{"formula": "In-Ga-O in the amorphous phase (In:Ga at. ratio 3:1)", "case": "O atom (bonded to 3 In and 1 Ga; 2.94 Å from the defect) at interstitial H (charge +1; as a hydroxyl; nearest metals In at 2.6 Å, In at 2.7 Å, In at 2.8 Å, In at 2.9 Å and In at 3.0 Å)", "xc": "r2SCAN meta-GGA", "remark": "not checked against measurements; a learned potential made the glass; includes a lasting rearrangement of the glass; without the cell's charged background, about 0.2 eV higher per unit of positive charge; with the core hole its sign may differ", "initial-state O 1s binding-energy shift (relative to its element's mean in the defect-free film) [eV]": 0.51, "initial-state O 1s binding-energy shift (relative to the same atom without the defect) [eV]": 0.22}
{"formula": "amorphous InGaZnO4 (cooled at 3 K/ps)", "case": "O atom (bonded to 1 In, 1 Ga and 1 Zn; 2.88 Å from the defect) at an O vacancy holding two H (charge +2; as one H on metal and a hydroxyl; the missing O was bonded to 2 In, 1 Ga and 1 Zn; nearest metals Ga at 1.9 Å, Zn at 2.1 Å, In at 2.3 Å, In at 2.5 Å and Zn at 3.3 Å)", "xc": "r2SCAN meta-GGA", "remark": "not checked against measurements; a learned potential made the glass; without the cell's charged background, about 0.2 eV higher per unit of positive charge; with the core hole its sign may differ", "initial-state O 1s binding-energy shift (relative to its element's mean in the defect-free film) [eV]": 0.04, "initial-state O 1s binding-energy shift (relative to the same atom without the defect) [eV]": 0.25}
{"formula": "a-In–Ga–Zn–O with cation ratio In:Ga:Zn = 1:1:2", "case": "O atom (bonded to 2 In and 2 Zn; 2.37 Å from the defect) at interstitial H (charge -1; as a hydroxyl; nearest metals Zn at 2.4 Å, Zn at 2.5 Å, Zn at 2.6 Å, In at 2.8 Å and Zn at 3.1 Å)", "xc": "r2SCAN meta-GGA", "remark": "not checked against measurements; a learned potential made the glass; it may ionize in a larger cell; metals trap two of the electrons, and in HSE06 such forms are almost never as stable as charge +1; without the cell's charged background, about 0.2 eV higher per unit of positive charge; with the core hole its sign may differ", "initial-state O 1s binding-energy shift (relative to its element's mean in the defect-free film) [eV]": -0.29, "initial-state O 1s binding-energy shift (relative to the same atom without the defect) [eV]": -0.07}
{"formula": "amorphous In-Ga-Zn oxide (In:Ga:Zn = 2:2:1)", "case": "O atom (bonded to 2 In and 1 Zn; 3.21 Å from the defect) at interstitial H (charge +1; as a hydroxyl; nearest metals Zn at 2.5 Å, Zn at 2.7 Å, Ga at 2.8 Å, In at 2.8 Å and In at 2.9 Å)", "xc": "r2SCAN meta-GGA", "remark": "not checked against measurements; a learned potential made the glass; without the cell's charged background, about 0.2 eV higher per unit of positive charge; with the core hole its sign may differ", "initial-state O 1s binding-energy shift (relative to its element's mean in the defect-free film) [eV]": -0.26, "initial-state O 1s binding-energy shift (relative to the same atom without the defect) [eV]": 0.38}
{"formula": "In-Ga-O in the amorphous phase (In:Ga at. ratio 1:5)", "case": "O atom (bonded to 3 Ga; 2.46 Å from the defect) at an O vacancy (charge +2; the missing O was bonded to 3 Ga; nearest metals Ga at 1.7 Å, Ga at 2.1 Å, Ga at 2.2 Å, Ga at 2.4 Å and Ga at 3.2 Å)", "xc": "r2SCAN meta-GGA", "remark": "not checked against measurements; a learned potential made the glass; without the cell's charged background, about 0.2 eV higher per unit of positive charge; with the core hole its sign may differ", "initial-state O 1s binding-energy shift (relative to its element's mean in the defect-free film) [eV]": -0.10, "initial-state O 1s binding-energy shift (relative to the same atom without the defect) [eV]": 0.04}
{"formula": "a-In–Ga–Zn–O with cation ratio In:Ga:Zn = 1:2:1", "case": "O atom (bonded to 1 Ga and 3 Zn; 3.54 Å from the defect) at an O vacancy holding one H (charge -1; as H on metal; the missing O was bonded to 1 In, 1 Ga and 1 Zn; nearest metals Ga at 1.7 Å, In at 2.1 Å, Zn at 2.5 Å, Ga at 2.9 Å and Ga at 3.1 Å)", "xc": "r2SCAN meta-GGA", "remark": "not checked against measurements; a learned potential made the glass; it may ionize in a larger cell; metals trap two of the electrons, and in HSE06 such forms are almost never as stable as charge +1; without the cell's charged background, about 0.2 eV higher per unit of positive charge; with the core hole its sign may differ", "initial-state O 1s binding-energy shift (relative to its element's mean in the defect-free film) [eV]": 0.47, "initial-state O 1s binding-energy shift (relative to the same atom without the defect) [eV]": 0.14}
{"formula": "In-Zn-O in the amorphous phase (In:Zn at. ratio 1:2)", "case": "O atom (neighbours Zn at 1.92 Å (which has 3 O), Zn at 2.00 Å (5 O), In at 2.08 Å (4 O); 3.13 Å from the defect) at interstitial H (charge -1; as H on metal; nearest metals Zn at 1.6 Å, In at 2.3 Å, In at 2.5 Å, Zn at 2.8 Å and In at 3.1 Å)", "xc": "r2SCAN meta-GGA", "remark": "not checked against measurements; a learned potential made the glass; the structure isn't a minimum in HSE06; usually not the lowest form at this charge; includes a lasting rearrangement of the glass; without the cell's charged background, about 0.2 eV higher per unit of positive charge; with the core hole its sign may differ", "initial-state O 1s binding-energy shift (relative to its element's mean in the defect-free film) [eV]": 0.41, "initial-state O 1s binding-energy shift (relative to the same atom without the defect) [eV]": 0.49}
{"formula": "a-In–Ga–Zn–O with cation ratio In:Ga:Zn = 1:1:4", "case": "O atom (bonded to 4 Zn; 3.37 Å from the defect) at interstitial H (charge -1; as a hydroxyl; nearest metals Zn at 2.5 Å, Zn at 2.5 Å, Zn at 2.5 Å, Zn at 2.6 Å and Zn at 3.1 Å)", "xc": "r2SCAN meta-GGA", "remark": "not checked against measurements; a learned potential made the glass; metals trap two of the electrons, and in HSE06 such forms are almost never as stable as charge +1; without the cell's charged background, about 0.2 eV higher per unit of positive charge; with the core hole its sign may differ", "initial-state O 1s binding-energy shift (relative to its element's mean in the defect-free film) [eV]": -0.43, "initial-state O 1s binding-energy shift (relative to the same atom without the defect) [eV]": 0.03}
{"formula": "In-Zn-O in the amorphous phase (In:Zn at. ratio 1:1)", "case": "O atom (bonded to 3 In and 1 Zn; 2.63 Å from the defect) at interstitial H (charge -1; as H on metal; nearest metals In at 1.8 Å, Zn at 1.9 Å, In at 2.5 Å, In at 2.8 Å and Zn at 2.8 Å)", "xc": "r2SCAN meta-GGA", "remark": "not checked against measurements; a learned potential made the glass; usually not the lowest form at this charge; without the cell's charged background, about 0.2 eV higher per unit of positive charge; with the core hole its sign may differ", "initial-state O 1s binding-energy shift (relative to its element's mean in the defect-free film) [eV]": -0.17, "initial-state O 1s binding-energy shift (relative to the same atom without the defect) [eV]": -0.12}
{"formula": "amorphous In-Ga oxide (In:Ga = 1:1)", "case": "O atom (neighbours Ga at 1.82 Å (which has 4 O), In at 2.10 Å (3 O), In at 2.13 Å (5 O); 2.24 Å from the defect) at an O vacancy holding one H (charge -1; as H on metal; the missing O was bonded to 2 In and 1 Ga; nearest metals Ga at 1.7 Å, In at 2.3 Å, In at 2.4 Å, Ga at 3.1 Å and In at 3.2 Å)", "xc": "r2SCAN meta-GGA", "remark": "not checked against measurements; a learned potential made the glass; metals trap two of the electrons, and in HSE06 such forms are almost never as stable as charge +1; without the cell's charged background, about 0.2 eV higher per unit of positive charge; with the core hole its sign may differ", "initial-state O 1s binding-energy shift (relative to its element's mean in the defect-free film) [eV]": -0.54, "initial-state O 1s binding-energy shift (relative to the same atom without the defect) [eV]": -0.36}
{"formula": "In-Zn-O in the amorphous phase (In:Zn at. ratio 1:3)", "case": "O atom (bonded to 2 In and 2 Zn; to 2 In and 1 Zn without the defect; 3.48 Å from the defect) at an O vacancy (charge 0; the missing O was bonded to 2 In and 2 Zn; nearest metals Zn at 1.5 Å, In at 1.9 Å, In at 2.4 Å, Zn at 2.6 Å and Zn at 3.0 Å)", "xc": "r2SCAN meta-GGA", "remark": "not checked against measurements; a learned potential made the glass; it may ionize in a larger cell; includes a lasting rearrangement of the glass; with the core hole its sign may differ", "initial-state O 1s binding-energy shift (relative to its element's mean in the defect-free film) [eV]": -0.57, "initial-state O 1s binding-energy shift (relative to the same atom without the defect) [eV]": 0.17}
{"formula": "glassy Ga2O3", "case": "O atom (bonded to 4 Ga; 2.77 Å from the defect) at interstitial H (charge -1; as H on metal; nearest metals Ga at 1.6 Å, Ga at 2.8 Å, Ga at 2.9 Å, Ga at 3.0 Å and Ga at 3.2 Å)", "xc": "r2SCAN meta-GGA", "remark": "not checked against measurements; a learned potential made the glass; usually not the lowest form at this charge; without the cell's charged background, about 0.2 eV higher per unit of positive charge; with the core hole its sign may differ", "initial-state O 1s binding-energy shift (relative to its element's mean in the defect-free film) [eV]": 0.56, "initial-state O 1s binding-energy shift (relative to the same atom without the defect) [eV]": -0.05}
{"formula": "Ga-Zn-O in the amorphous phase (Ga:Zn at. ratio 5:1)", "case": "O atom (of a hydroxyl; neighbours Ga at 1.84 Å (which has 4 O), Ga at 1.89 Å (5 O); H at 1.044 Å; 1.04 Å from the defect) at interstitial H (charge +1; as a hydroxyl; nearest metals Ga at 2.3 Å, Ga at 2.4 Å, Zn at 2.4 Å, Ga at 2.7 Å and Ga at 2.8 Å)", "xc": "r2SCAN meta-GGA", "remark": "not checked against measurements; a learned potential made the glass; without the cell's charged background, about 0.2 eV higher per unit of positive charge; with the core hole its sign may differ", "initial-state O 1s binding-energy shift (relative to its element's mean in the defect-free film) [eV]": 0.50, "initial-state O 1s binding-energy shift (relative to the same atom without the defect) [eV]": 0.61}
{"formula": "amorphous In-Ga-Zn oxide (In:Ga:Zn = 1:3:2)", "case": "O atom (bonded to 1 In and 3 Zn; 3.01 Å from the defect) at interstitial H (charge -1; as H on metal; nearest metals Ga at 1.6 Å, Ga at 2.5 Å, Zn at 2.8 Å, Zn at 2.9 Å and Zn at 3.4 Å)", "xc": "r2SCAN meta-GGA", "remark": "not checked against measurements; a learned potential made the glass; usually not the lowest form at this charge; includes a lasting rearrangement of the glass; without the cell's charged background, about 0.2 eV higher per unit of positive charge; with the core hole its sign may differ", "initial-state O 1s binding-energy shift (relative to its element's mean in the defect-free film) [eV]": -0.01, "initial-state O 1s binding-energy shift (relative to the same atom without the defect) [eV]": 0.08}
{"formula": "In-Ga-O in the amorphous phase (In:Ga at. ratio 2:1)", "case": "O atom (bonded to 3 In and 1 Ga; 3.40 Å from the defect) at interstitial H (charge -1; as H on metal; nearest metals Ga at 1.8 Å, In at 1.8 Å, In at 2.9 Å, Ga at 3.0 Å and Ga at 3.3 Å)", "xc": "r2SCAN meta-GGA", "remark": "not checked against measurements; a learned potential made the glass; usually not the lowest form at this charge; without the cell's charged background, about 0.2 eV higher per unit of positive charge; with the core hole its sign may differ", "initial-state O 1s binding-energy shift (relative to its element's mean in the defect-free film) [eV]": 0.66, "initial-state O 1s binding-energy shift (relative to the same atom without the defect) [eV]": 0.11}
{"formula": "amorphous In-Ga-Zn oxide (In:Ga:Zn = 2:1:2)", "case": "O atom (bonded to 2 In and 2 Zn; 2.86 Å from the defect) at interstitial H (charge +1; as a hydroxyl; nearest metals In at 2.5 Å, Ga at 2.7 Å, In at 2.7 Å, In at 2.9 Å and Ga at 2.9 Å)", "xc": "r2SCAN meta-GGA", "remark": "not checked against measurements; a learned potential made the glass; without the cell's charged background, about 0.2 eV higher per unit of positive charge; with the core hole its sign may differ", "initial-state O 1s binding-energy shift (relative to its element's mean in the defect-free film) [eV]": 0.38, "initial-state O 1s binding-energy shift (relative to the same atom without the defect) [eV]": 0.34}
{"formula": "a-In–Ga–Zn–O with cation ratio In:Ga:Zn = 2:3:1", "case": "O atom (bonded to 2 Ga and 1 Zn; 3.05 Å from the defect) at an O vacancy (charge 0; the missing O was bonded to 1 In and 2 Ga; nearest metals In at 1.4 Å, Ga at 2.0 Å, Ga at 2.5 Å, Zn at 3.5 Å and Ga at 3.5 Å)", "xc": "r2SCAN meta-GGA", "remark": "not checked against measurements; a learned potential made the glass; with the core hole its sign may differ", "initial-state O 1s binding-energy shift (relative to its element's mean in the defect-free film) [eV]": -0.24, "initial-state O 1s binding-energy shift (relative to the same atom without the defect) [eV]": 0.31}
{"formula": "a-In–Ga–Zn–O with cation ratio In:Ga:Zn = 4:1:1", "case": "O atom (neighbours Ga at 1.88 Å (which has 4 O), Zn at 1.94 Å (4 O), In at 2.22 Å (5 O), In at 2.52 Å (6 O); 2.63 Å from the defect) at an O vacancy holding one H (charge +1; as H on metal; the missing O was bonded to 2 In, 1 Ga and 1 Zn; nearest metals Ga at 2.0 Å, Zn at 2.2 Å, In at 2.4 Å, In at 2.6 Å and In at 2.8 Å)", "xc": "r2SCAN meta-GGA", "remark": "not checked against measurements; a learned potential made the glass; without the cell's charged background, about 0.2 eV higher per unit of positive charge; with the core hole its sign may differ", "initial-state O 1s binding-energy shift (relative to its element's mean in the defect-free film) [eV]": 0.91, "initial-state O 1s binding-energy shift (relative to the same atom without the defect) [eV]": 0.35}
{"formula": "a-In–Ga–Zn–O with cation ratio In:Ga:Zn = 2:1:1", "case": "O atom (bonded to 4 In; 3.12 Å from the defect) at interstitial H (charge +1; as a hydroxyl; nearest metals Zn at 2.5 Å, Ga at 2.5 Å, In at 2.6 Å, Ga at 2.7 Å and In at 2.8 Å)", "xc": "r2SCAN meta-GGA", "remark": "not checked against measurements; a learned potential made the glass; without the cell's charged background, about 0.2 eV higher per unit of positive charge; with the core hole its sign may differ", "initial-state O 1s binding-energy shift (relative to its element's mean in the defect-free film) [eV]": -0.33, "initial-state O 1s binding-energy shift (relative to the same atom without the defect) [eV]": 0.07}
{"formula": "amorphous In2O3", "case": "O atom (bonded to 4 In; 2.60 Å from the defect) at interstitial H (charge -1; as H on metal; nearest metals In at 1.8 Å, In at 2.0 Å, In at 2.2 Å, In at 3.0 Å and In at 3.4 Å)", "xc": "r2SCAN meta-GGA", "remark": "not checked against measurements; a learned potential made the glass; usually not the lowest form at this charge; includes a lasting rearrangement of the glass; without the cell's charged background, about 0.2 eV higher per unit of positive charge; with the core hole its sign may differ", "initial-state O 1s binding-energy shift (relative to its element's mean in the defect-free film) [eV]": -0.13, "initial-state O 1s binding-energy shift (relative to the same atom without the defect) [eV]": -0.12}
{"formula": "a-In–Ga–Zn–O with cation ratio In:Ga:Zn = 4:2:3", "case": "O atom (bonded to 1 In and 2 Zn; 3.44 Å from the defect) at interstitial H (charge -1; as H on metal; nearest metals Ga at 1.8 Å, In at 1.8 Å, Zn at 2.5 Å, In at 2.8 Å and Ga at 2.8 Å)", "xc": "r2SCAN meta-GGA", "remark": "not checked against measurements; a learned potential made the glass; usually not the lowest form at this charge; without the cell's charged background, about 0.2 eV higher per unit of positive charge; with the core hole its sign may differ", "initial-state O 1s binding-energy shift (relative to its element's mean in the defect-free film) [eV]": -0.08, "initial-state O 1s binding-energy shift (relative to the same atom without the defect) [eV]": 0.11}
{"formula": "In-Zn-O in the amorphous phase (In:Zn at. ratio 5:1)", "case": "O atom (of a hydroxyl; neighbours In at 2.17 Å (which has 6 O), In at 2.17 Å (5 O), In at 2.18 Å (5 O); H at 1.048 Å; 1.05 Å from the defect) at interstitial H (charge -1; as a hydroxyl; nearest metals In at 2.7 Å, In at 2.8 Å, In at 2.8 Å, In at 2.8 Å and In at 2.9 Å)", "xc": "r2SCAN meta-GGA", "remark": "not checked against measurements; a learned potential made the glass; metals trap two of the electrons, and in HSE06 such forms are almost never as stable as charge +1; includes a lasting rearrangement of the glass; without the cell's charged background, about 0.2 eV higher per unit of positive charge; with the core hole its sign may differ", "initial-state O 1s binding-energy shift (relative to its element's mean in the defect-free film) [eV]": 0.29, "initial-state O 1s binding-energy shift (relative to the same atom without the defect) [eV]": 0.30}
{"formula": "a-In–Ga–Zn–O with cation ratio In:Ga:Zn = 1:4:1", "case": "O atom (bonded to 3 Ga; 2.75 Å from the defect) at an O vacancy (charge +2; the missing O was bonded to 1 In and 2 Ga; nearest metals Ga at 2.1 Å, Ga at 2.3 Å, Ga at 2.5 Å, In at 2.9 Å and Ga at 2.9 Å)", "xc": "r2SCAN meta-GGA", "remark": "not checked against measurements; a learned potential made the glass; without the cell's charged background, about 0.2 eV higher per unit of positive charge; with the core hole its sign may differ", "initial-state O 1s binding-energy shift (relative to its element's mean in the defect-free film) [eV]": 0.29, "initial-state O 1s binding-energy shift (relative to the same atom without the defect) [eV]": 0.34}